First-principles data

α-cristobalite SiO2(101) slab with single (Q3) silanols at a coverage of 4.9 nm⁻², Sb atom (in a molecule with no bond to the surface; bonded to 3 O) of intact adsorbed Sb(OEt)3, surface coverage 0.61 nm⁻²; r2SCAN+rVV10; shortest bond length Sb-O: 1.95 Å; longest bond length Sb-O: 1.99 Å; height above the adsorbate-free surface's top heavy atom: 1.1 Å